DFT results

r2SCAN shifted to the HSE06 gap gives Rb2NbI6O18 (No. 148) a refractive index at 589 nm (across c) of 2.17 and a refractive index at 589 nm (along c) of 2.14.
r2SCAN+U shifted to the HSE06 gap predicts that cesium copper iron fluoride (CsCuFeF6) (No. 1) has a refractive index at 589 nm (at 57° from c) of 1.51, a refractive index at 589 nm (at 43° from c) of 1.53 and a refractive index at 589 nm (at 5° from a) of 1.56.
r2SCAN+rVV10 shifted to the HSE06 gap predicts that Sr4RhBr5 (C2/m) has a refractive index at 589 nm (along b) of 1.74, a refractive index at 589 nm (at 41° from a) of 2.73 and a refractive index at 589 nm (at 23° from c) of 2.94.
r2SCAN+U shifted to the HSE06 gap predicts that K2NiCO7P (No. 11) has a refractive index at 589 nm (along b) of 1.58, a refractive index at 589 nm (at 8° from a) of 2.48 and a refractive index at 589 nm (nearly perpendicular to the ab plane) of 3.16.